Calculated properties

With DFT (r2SCAN), we obtain for CaCoB$_{4}$ (Pbam, no. 55) a ΔH$_{f}$ of -0.37 eV/atom.